First-principles data

Crystal & Symmetry & Functional & Fractional contribution of intermode tunnelling to κph at T = 300 K from the phonon Boltzmann equation in r2SCAN [%] & r2SCAN BTE mode-averaged phonon linewidth normalized by frequency at 300 K [%] \\
\hline
Y2PbTe & I41/amd, no. 141 & Boltzmann equation in r2SCAN+rVV10 & 1.30 & 0.59 \\